First-principles data

MgNi$_{7}$Ge$_{12}$O$_{32}$ (space group Cm) by r²SCAN+U => formation energy -1.74 eV/atom
GeNb$_{3}$Te$_{6}$ (space group Pnma) by r²SCAN+rVV10 => formation energy -0.55 eV/atom
K$_{2}$LiAlP$_{2}$ (space group Ibam) by HSE06 => formation energy -0.73 eV/atom
Sr$_{3}$Pd$_{2}$Cu (space group Pnma) by r²SCAN => formation energy -0.43 eV/atom